{"compound": "reaction Mo((CH3)3CN)2(N(CH3)2)(NH2)* → Mo((CH3)3CN)2(N(CH3)2)* + NH2* on Mo/N-terminated β-Mo2N(001)", "method": "harmonic transition-state theory on rev-vdW-DF2", "remark": "this method missed its lab check on barriers; the program warned about an electronic state", "log10 of the forward rate constant in s⁻¹ (200 °C)": 2.7, "log10 of the forward rate constant in s⁻¹ (300 °C)": 4.6, "log10 of the forward rate constant in s⁻¹ (400 °C)": 5.9, "log10 of the backward rate constant in s⁻¹ (300 °C, per site at unit coverages)": 9.0}
{"compound": "clean silicon (001) surface with the 2×1 reconstruction", "system": "reaction SiH3Cl(g) → SiH2Cl* + H* (dissociative adsorption) at facing atoms of two dimer rows (bare Si and bare Si), slab area 2.36 nm² per cell", "method": "r2SCAN+rVV10", "remark": "this method missed its lab check on barriers", "activation barrier (from the adsorbed state) [eV]": 0.06, "transition-state energy (relative to the separated reactants) [eV]": -0.42, "reverse barrier [eV]": 1.46, "overall barrier (largest rise from any state to a later one) [eV]": 0.06}
{"compound": "interstitial O in amorphous In-Ga-Zn oxide (In:Ga:Zn = 5:1:6)", "system": "at a site where it rests at charge 0 as a peroxide ion, with O bonded to In at 2.24 Å, In at 2.31 Å, Zn at 2.42 Å, and O bonded to In at 2.20 Å, In at 2.31 Å, In at 2.35 Å, Fermi level at the conduction band minimum, against ½O2", "method": "DD-PBE0", "remark": "a learned potential made the glass; not checked against measurements, and a related check on crystals missed; a single hole may be bound too weakly; one site in one model", "formation energy (charge -1) [eV]": -0.09}
{"compound": "MoP", "space_group": "P-6m2", "system": "freestanding (11-20) thin film (t = 0.49 nm), thickness of 3 atomic planes", "method": "DFT (r2SCAN)", "remark": "not checked against measurements", "excess energy over the bulk crystal (0 K) [eV/atom]": 0.870, "excess energy per nominal surface area (0 K) [J/m²]": 2.35}